a free-standing (-201) nanosheet of β-Ga2O3 (C2/m) containing 6 layers of cations (indices based on a 12.2 × 3.0 × 5.8 Å unit cell, +2% in-plane biaxial strain, no adsorbates) was studied in r2SCAN+rVV10 (remark: not checked against measurements), where its spacing between cation layers 1 and 2 (counted from the surface, mean of both faces) equals 1.323 Å, its spacing between cation layers 2 and 3 (counted from the surface, mean of both faces) equals 2.995 Å and its spacing between cation layers 3 and 4 (counted from the surface, mean of both faces) equals 1.797 Å. Within r2SCAN+rVV10, a shorted metal-ferroelectric-metal structure of Pca2_1 ZrO2(001) with Ag(111) as top and bottom electrodes (single-domain slab with 8 cation planes, fcc silver strained to fit it, atomically abrupt interfaces, polarization measured from the cubic fluorite structure) (remark: the same calculation in HSE06 missed its lab check; the electrode is strained by up to 5.3%) is found to have an electron barrier (interface that the polarization points away from) of 1.99 eV, an electron barrier (interface that the polarization points toward) of 1.91 eV, a hole barrier (interface that the polarization points away from) of 2.48 eV and a hole barrier (interface that the polarization points toward) of 2.57 eV. A Cl atom (bonded to Al, and to Zn of the surface; accepting an H bond from O) of intact adsorbed AlMe2Cl on amorphous InGaZnO4 with 6.9 OH per nm² (coverage 0.86 per nm²) was studied in r2SCAN ΔSCF on r2SCAN+rVV10 geometries (remark: not checked against measurements; one small patch, and a learned potential made the glass; the surface is metastable, as it has a lower form; a bond of the surface opens), where its core-level Cl 2p3/2 binding-energy shift (relative to Cl bonded to Al in gaseous AlMe2Cl) equals -1.26 eV, its initial-state part of the Cl 2p3/2 shift (relative to Cl bonded to Al in gaseous AlMe2Cl) equals 0.17 eV and its final-state (screening) part of the Cl 2p3/2 shift (relative to Cl bonded to Al in gaseous AlMe2Cl) equals -1.43 eV. the gas-phase ion-pair formation e⁻ + GeH(OMe)2 → Ge(OMe)2⁺ (rearranged) + H⁻ + e⁻ was studied in PBE0-D3(BJ)//ωB97X-D3(BJ) (remark: not checked against measurements), where its thermochemical threshold energy at 0 K equals 9.33 eV. Within B2GP-PLYP-D3(BJ)//ωB97X-D3(BJ), the gas-phase dissociative electron attachment e⁻ + TaCl3(OiPr) → TaCl2(OiPr)⁻ + Cl (remark: not checked against measurements) is found to have a thermochemical threshold energy at 0 K of 3.58 eV. Within r2SCAN+rVV10, Mo(CO)6 adsorbed on a full inhibitor layer of trimethoxy(phenyl)silane (bound by SiPh(OMe)3 + H* → SiC8H11O2* + CH4O; 2.1 per nm²), less one molecule per cell, on non-crystalline SiO2 with 4.1 surface OH groups per square nanometer (A = 1.45 nm² per cell) (remark: one patch of a glass that a learned potential made; the reference layer relaxed to a lower form; the slab has a lower form) is found to have a shortest distance from the molecule's O to the surface's O of 2.86 Å, a height of the precursor's Mo above the undisturbed layer's top heavy atom of -1.4 Å and a net Bader charge of the adsorbed molecule of -0.03 e. Within r2SCAN+rVV10, wurtzite-structure AlN with 33.3% of its cation sites occupied by Nd (zero pressure, one Al32Nd16N48 SQS, single-domain state) (remark: not checked against measurements) is found to have an elastic constant C11 of 220 GPa, an elastic constant C12 of 117 GPa, an elastic constant C13 of 108 GPa, an elastic constant C33 of 239 GPa and an elastic constant C44 of 53 GPa. solid Si2Br6 (molecular crystal, space group C2/m, 1 formula unit per primitive cell) was studied in r2SCAN+rVV10//rev-vdW-DF2 (remark: the same calculation in rev-vdW-DF2 missed its lab check on differences between like compounds), where its static sublimation energy (no vibrations) equals 82.7 kJ/mol and its sublimation enthalpy at 298 K equals 77.7 kJ/mol. The reaction CH3* + H* → CH4(g) (recombinative desorption) at two bonded surface atoms (Ga-CH3 and P-H) on otherwise clean In0.5Ga0.5P(110) (1.36 nm² cell) was studied in rev-vdW-DF2//r2SCAN+rVV10 (remark: r2SCAN+rVV10 missed its lab check on barriers; a higher saddle may lie on the way; one random arrangement of the alloy), where its activation barrier equals 1.68 eV and its reverse barrier (from the adsorbed products) equals 1.83 eV. the process RhBr2(g) + e⁻ → RhBr(g) + Br⁺(g) + 2e⁻ was studied in CCSD(T)//ωB97X-D3(BJ) (remark: not checked against measurements), where its thermochemical threshold energy at 0 K equals 14.24 eV. Within r2SCAN-D4/SMD//B3LYP-D4, Si–N bond cleavage in Si(NH2)2F-NHSiH3 (a silicon nitride cluster model) by OH⁻ with N(CH3)4⁺ in aqueous solution (associative route in 1 M pre-associated etchant with 3 extra explicit solvent waters) (remark: this method missed its lab check; in ωB97M-V/SMD it lies below a neighboring minimum, so is no barrier from that side) is found to have a Gibbs energy of the third transition state relative to the separated reactants (Si-N breaks, 25 °C) of 17.7 kJ/mol. The reaction H* + H* → H2(g) (recombinative desorption) with one atom from each of two neighbouring top atoms that aren't dimerised (SiH-H and SiH-H) on H-covered Ge(001)-2×1, with its top layer of Si (2.56 nm² cell) was studied in r2SCAN+rVV10, where its zero-point correction to the activation barrier equals -0.16 eV and its zero-point correction to the reaction energy (to the separated products) equals -0.14 eV.